DFT results

[r2SCAN] Cu replacing Al at the coincidence heterointerface of RuAl(110) and the Ta-terminated (0001) face of WC-prototype TaN, one solute atom per 1.51 nm², with TaN strained 1.6% and -0.5% to fit a 6:10 surface-cell match at 24.7° rotation (remark: not checked against measurements; an idealized interface, with no sites tried inside the TaN; the host has moments that may be an artifact; its electronic state is unsure; may not be fully relaxed; the conductor would break within itself first): EFS^seg, bulk RuAl substitutional site to RuAl fracture surface (negative if bound) = -0.26 eV
[r2SCAN] W substituting for Ru at the coincidence interface of RuAl(110) with N-terminated TiN(111), one solute atom per 1.64 nm², matched at 13:21 surface cells, rotated by 11.3°, TiN strained by 1.7% and -1.2% (remark: not checked against measurements; an idealized interface, with no sites tried inside the TiN; the host has moments that may be an artifact): segregation energy at the TiN fracture surface relative to substitutional solute in bulk RuAl (negative if favourable) = -1.28 eV